Simulation summary

* fcc Au (111)/cubic Li2S (111) stack: r2SCAN+rVV10 with HSE06 band edges (remark: this method failed a lab check: a barrier's change between two metals on one substrate) barrier height ΦBn 2.53 eV, barrier height ΦBp 1.80 eV